First-principles data

## triclinic CaSi2O5
DFT-HSE06 results
calculated band gap: 6.94 eV

## Ca2 H4 Pd1 [#139], start: HSE06
GW (G0W0 from HSE06) results
calculated band gap: 0.00 eV

## ordered Cd0.2Zn0.8Te [#156]
DFT-HSE06 results
calculated band gap: 1.86 eV

## chalcopyrite silver aluminum diselenide
DD-r²SCANH with spin-orbit coupling results
calculated band gap: 2.75 eV
expt.: band gap = 2.55 eV (chalcopyrite)

## Hf1 O4 Sn1 [#13]
HSE06+D3 results
calculated band gap: 5.44 eV

## Gd3Pt [Pnma]
DFT-r2SCAN results
calculated band gap: 0.00 eV

## Ca2ZnGa7 [P-4m2]
DFT-r2SCAN results
calculated band gap: 0.00 eV

## Hf1 O5 Y2 [#63]
DD-r²SCANH with spin-orbit coupling results
calculated band gap: 7.01 eV

## Ho3ScO6 [R-3]
DD-r²SCANH results
remark: 4f levels left out
calculated band gap: 7.23 eV

## O2 Te4 V3 [#12]
DFT-HSE06 results
calculated band gap: 0.00 eV

## CdGeO3 [C2/c]
DD-r²SCANH with spin-orbit coupling results
calculated band gap: 4.52 eV

## Cu2 O11 Ta4 [#15]
DFT-HSE06 results
calculated band gap: 2.59 eV

## C4 K1 La1 N8 Si1 [#18]
DFT-HSE06 results
calculated band gap: 5.29 eV

## zinc blende ZnSe
DFT-HSE06 results
calculated band gap: 2.48 eV
expt.: band gap = 2.7 eV (p-type)

## GaPSe2S2 [P222]
HSEsol results
calculated band gap: 2.64 eV

## Cs3SnTe3 [C2/c]
r²SCAN+rVV10 results
calculated band gap: 1.48 eV

## Cd3(AsO4)2 [P21/c]
DFT-HSE06 results
calculated band gap: 3.43 eV

## AgIn2SbTe2 [I-4m2]
DFT-HSE06 results
calculated band gap: 0.45 eV

## MgZn2Se3 [Cc]
DD-r²SCANH with spin-orbit coupling results
calculated band gap: 3.25 eV

## Hf1 N2 Sr1 [#129]
DD-r²SCANH with spin-orbit coupling results
calculated band gap: 2.95 eV

## ordered Mg0.5Hg0.5Se [#31]
DFT-HSE06 results
calculated band gap: 1.32 eV

## Cs1 Cu3 O2 [#164]
r²SCAN+U results
calculated band gap: 2.01 eV

## In3 Li1 Sb2 Te2 [#115]
DFT-HSE06 results
calculated band gap: 0.92 eV

## Ga2SiTe [P-4m2]
DD-r²SCANH with spin-orbit coupling results
calculated band gap: 0.72 eV